Computed values

We ran GGA-PBEsol on P substituting for Al at the Σ3 (111)[1-10] symmetric tilt grain boundary in CsCl-type NiAl (1.76 solute atoms per nm²) (remark: not checked against measurements) and found that its segregation energy from the same sort of site in bulk NiAl (negative if bound) at the most stable site is -0.52 eV.